Formula & Symmetry & System & Theory & Remark & Surface formation energy [J/m²] \\
\hline
CaSnTe2 (calcium tin telluride) & C2/c, No. 15 & (20-1) face & r²SCAN+rVV10 & - & 0.37 \\
Ac1 Ga1 O6 Sr1 Ti1 (11-1) & P2_1/m, No. 11 & - & DFT (r2SCAN) & - & 1.30 \\
O4 Sb1 Sc1 (110) & P2/c, No. 13 & - & DFT (r2SCAN) & - & 1.50 \\
KNaZn2As2 & P-3m1 & (0001) surface & r²SCAN+rVV10 & may be polar & 0.95 \\
As2 Ni1 O6 (0001) & P-31m, No. 162 & - & r²SCAN+U & may be polar & 2.35 \\
Al9 Sb5 Te6 (001) & Pmm2, No. 25 & - & r²SCAN+rVV10 & may be polar & 0.46 \\
Fe2P-type Pd2Ge (30-32) & - & - & DFT (r2SCAN) & - & 1.33 \\
intermetallic AgZn3 (211) & Pm-3m, No. 221 & - & DFT (r2SCAN) & - & 0.79 \\
NiAs-type magnesium polonide (10-10) & - & - & r²SCAN+rVV10 & - & 0.52 \\
cubic rhenium trioxide (211) & - & - & DFT (r2SCAN) & - & 0.88 \\
Na4Pd2O & I4/mmm & (103) surface & DFT (r2SCAN) & - & 0.49 \\
intermetallic ScRh2In (103) & I4/mmm, No. 139 & - & DFT (r2SCAN) & - & 1.77 \\
Zr2Co6B (zirconium cobalt boride) & Fm-3m, No. 225 & (211) face & DFT (r2SCAN) & - & 2.61 \\
intermetallic BaPd (10-12) & P6_3/mmc, No. 194 & - & DFT (r2SCAN) & - & 0.62 \\
As2 Cs2 O16 Sn1 Ti1 W2 (11-2) & Pm, No. 6 & - & DFT (r2SCAN) & - & 0.44 \\
O4 Sb1 Y1 (14-1) & C2/c, No. 15 & - & DFT (r2SCAN) & - & 0.92 \\
tin sesquiselenide (0001) & R-3, No. 148 & - & DFT (r2SCAN) & - & 0.08 \\
Al2 Mg1 N4 Si1 (210) & Pmn2_1, No. 31 & - & DFT (r2SCAN) & - & 2.34 \\
CuB3SeS3 & C2/m & (001) surface & DFT (r2SCAN) & may be polar & 0.34 \\
intermetallic ScMnPd2 (111) & P4/mmm, No. 123 & - & DFT (r2SCAN) & - & 1.48 \\
O9 Si4 Sr1 (10-12) & P-6c2, No. 188 & - & DFT (r2SCAN) & - & 1.29 \\
As4 K6 Mg3 S14 (310) & I2_13, No. 199 & - & DFT (r2SCAN) & perhaps lowered by a distortion & 0.46 \\
Li2MgGa & F-43m & (100) surface & DFT (r2SCAN) & - & 0.92 \\
RbZn2InO4 (rubidium zinc indium oxide) & R-3m, No. 166 & (01-12) face & DFT (r2SCAN) & - & 0.67 \\